Q: What does DFT-r2SCAN give for the monoclinic SrLaCl5 (11-1) surface [C2/c]?
A: The surface energy is 0.3 J/m2.

Q: What does DFT-r2SCAN give for triclinic Bi3Ge6WO18 [P1] (remark: the magnetic order is undecided)?
A: The largest atomic moment is 0.30 μB, the magnetisation is 0.03 T and the lead of parallel spins over the best other order is 0.0 meV per magnetic atom.